Simulation summary

## SnGe2SeTe2 (P3m1), under biaxial strain of -1.5% in the (0001) plane
DFT-PBEsol results
out-of-plane strain normal to (0001): 1.524 %

## Bi2RuFeO6 (R3), -1% biaxial strain in the (0001) plane
DFT-PBEsol results
out-of-plane strain normal to (0001): 1.998 %

## tantalum manganese aluminum arsenide TaMn6Al3As3 (P-6m2), under biaxial strain of -2.4% in the (0001) plane
DFT-PBEsol results
out-of-plane strain normal to (0001): 0.721 %

## gallium aluminum arsenide GaAl2As3 (P3m1), under biaxial strain of +0.5% in the (0001) plane
DFT-r2SCAN results
out-of-plane strain normal to (0001): -0.229 %

## CrNbCSi (R3m), -1% biaxial strain in the (0001) plane
DFT-PBEsol results
out-of-plane strain normal to (0001): 0.860 %

## W5Ge3 (P63/mcm), +0.75% biaxial strain in the (0001) plane
DFT-PBEsol results
out-of-plane strain normal to (0001): -0.549 %

## In2PSb (R3m), under biaxial strain of -2% in the (0001) plane
DFT-PBE results
out-of-plane strain normal to (0001): 1.147 %

## PbSi7C8 (R3m), under biaxial strain of -0.5% in the (0001) plane
DFT-PBEsol results
out-of-plane strain normal to (0001): 0.130 %